At the r2SCAN+rVV10 level, SiB0.857C glass (2.308 g/cc) (remark: a learned potential made the glass) shows a high-frequency relative permittivity (ε_∞) of 11.3 and a static relative permittivity of 15.7.